{"compound": "amorphous phase of Zn₂SiO₄", "method": "HSE06 on r2SCAN+rVV10 cells", "remark": "a learned potential made the glass", "calculated gap with tail states [eV]": 4.15}